Calculated properties

With ωB97M-V//r2SCAN+rVV10, we obtain for AlMe3 adsorbed on amorphous SiO2 with 4.1 OH per nm² (coverage 0.69 per nm², reacted: split into AlC2H6 (on O) and CH3 (on Si), 1 Al-C bond opened) (remark: the same calculation in r2SCAN+rVV10 missed its lab check; one small patch, and a learned potential made the glass; counts from the monomer, though the vapour can be largely dimers; the surface is metastable, as it has a lower form; other products may be lower) a reactive chemisorption energy, gas-phase reference (negative = exothermic) of -2.38 eV. With r2SCAN+rVV10, we obtain for InCl₃ on the Si(100)-(2×1):H surface, one H on every dimer atom (coverage 0.85 per nm², reacted: 1 of its Cl on 1 Si, its In on 1 Si, inserted into a surface bond, and in the surface 1 Si-Si bond opened) (remark: not checked against measurements; counts from the monomer, though the vapour can be largely dimers; other products may be lower) a reactive chemisorption energy, gas-phase reference (negative = exothermic) of -0.96 eV.